tetragonal Si2C3 in I-4m2 (uniaxial strain ε = -1.2% along [001]) was studied in Tersoff (force field), where its total energy per atom referenced to zero strain equals 1.919 meV atom⁻¹ and its applied uniaxial stress (σ > 0 for tension) equals -5.452 GPa. 4H-germanium carbide in P63mc (under biaxial strain of -2% in the (0001) plane) was studied in MACE-MPA-0 (machine-learned potential), where its total energy per atom referenced to zero strain equals 13.26 meV atom⁻¹ and its ⟨σ∥⟩ (tension positive) equals -8.642 GPa. zinc-blende ZnS in F-43m (+1.5% biaxial strain in the (110) plane, other dimensions held) was studied in Stillinger-Weber (force field), where its total energy per atom referenced to zero strain equals 4.303 meV atom⁻¹ and its ⟨σ∥⟩ (tension positive) equals 2.208 GPa. BaAlGeH in P3m1 (-2.25% uniaxial strain along [0001], other dimensions held) was studied in r2SCAN, where its total energy per atom referenced to zero strain equals 2.851 meV atom⁻¹ and its applied uniaxial stress (σ > 0 for tension) equals -1.670 GPa.